Task: estimate the hybrid DFT (HSE06) result for hydrogen at the oxygen position in bixbyite dysprosia (remark: further charges may be stable; 4f levels left out).
Answer: transition level (+/-) above Ev 4.90 eV and transition level (+/-) below Ec 0.59 eV

Q: What does hybrid DFT (HSE06) give for chlorine at the oxygen position in beta-lithium orthotantalate (crystallographic site 8f, atomic coordinates (0.06, 0.14, 0.62)) (remark: further charges may be stable)?
A: The transition level (+/-) above Ev is 4.89 eV and the transition level (+/-) below Ec is 1.32 eV.